DFT results

We ran rev-vdW-DF2 on the reaction PCH3* → CH3* + P* on Cu(111) and found that its breaking C-P bond distance at the TS is 2.57 Å, its abs(ν$_{imag}$) at the TS, rigid slab is 189 cm-1, its net Bader charge of the adsorbate at the transition state is -0.29 e and its zero-point vibrational energy correction to the forward reaction barrier is -0.06 eV.